Calculations on pyrite IrO₂ ((111) plane strained biaxially by +1%) with PBEsol yield a frequency of the lowest Γ-point optical mode (negative values denote imaginary frequencies) of 185.2 cm⁻¹.
With PET-OMAD-S (machine-learned potential), we obtain for NbGaC₂ [P-3m1, #164] a frequency of the lowest Γ-point optical mode (negative values denote imaginary frequencies) of 88.18 cm⁻¹.
Calculations on NiSc [Pm-3m, #221] ((001) plane strained biaxially by +1.5%) with PBEsol yield a frequency of the lowest Γ-point optical mode (negative values denote imaginary frequencies) of 191.7 cm⁻¹.
Calculations on a freestanding sheet of CdI₂ with PBE yield a frequency of the lowest Γ-point optical mode (negative values denote imaginary frequencies) of 45.48 cm⁻¹.
Calculations on C15 ZrMo2 [Fd-3m] (+0.8% biaxial strain in the (001) plane) with EAM (force field) yield a frequency of the lowest Γ-point optical mode (negative values denote imaginary frequencies) of 122.2 cm⁻¹.
With PBE+D3(BJ), we obtain for Mg₂ZnCl₆ [C2/m, #12] ((100) plane strained biaxially by -1%) a frequency of the lowest Γ-point optical mode (negative values denote imaginary frequencies) of 81.63 cm⁻¹, an average ε_∞ of 3.130 and a zero-frequency electronic refractive index (directional average) of 1.769.
Calculations on GeSe₂ [I-42d, #122] with MACE-MPA-0 (machine-learned potential) yield a frequency of the lowest Γ-point optical mode (negative values denote imaginary frequencies) of 42.14 cm⁻¹.
Calculations on ZnSiN₂ [P3m1, #156] with PET-OMat-S (machine-learned potential) yield a frequency of the lowest Γ-point optical mode (negative values denote imaginary frequencies) of 165.7 cm⁻¹.